crystal	symmetry	system	method	remark	energy of formation [eV per atom]
As1 Hg1 P1	I2₁2₁2₁	-	PET-OMAD-S (machine-learned potential)	-	0.06
TaCoPtAl	Pmma	-	MACE-MPA-0 (machine-learned potential)	-	-0.48
Cu4Ge2Se3S3	Pmm2	1 + 1 superlattice	vdW-DF	doubtful: it includes the strain energy of another functional's geometry	-0.26
NbSnAs	P4/nmm	-	PBEsol	-	-0.17
Co1 Hf2 Ir1 Ni2 Si6	R3m	(1,1) superlattice	r2SCAN	-	-0.55
In4 S1 Se1	Amm2	-	PET-MAD-S 1.6 (machine-learned potential)	-	-0.40
Ge1 P2 Sb2 Si1 Zn2	P1	(3,3) superlattice	MACE-MPA-0 (machine-learned potential)	-	-0.11
CrHfTaC₃ (chromium hafnium tantalum carbide)	Imm2	-	PBEsol	-	-0.45
Al1 Cd1 Rh4 Ti1 Zn1	P4/mmm	(3,3) superlattice	r2SCAN	-	-0.72
As2 C1 Cs2	C2/m	-	r²SCAN+D3(BJ)	-	-0.15
FePdNi2	P4/mmm	-	MACE-MPA-0 (machine-learned potential)	-	-0.05
TiNi₄ intermetallic	R-3m	-	SevenNet-0 (machine-learned potential)	-	-0.03
Mg₂Cd₂CoCu₃ intermetallic	P4mm	(1,1) superlattice	PBEsol	-	0.07
platinum digermanide	Pnnm	-	RPA@r²SCAN	-	-0.29
Ba₂Au₃Al₄As (barium gold aluminum arsenide)	P-4m2	-	HSE06	-	-0.61
B1 C1 Si2 Zr6	C2/m	(1,1) superlattice	r2SCAN	-	-0.80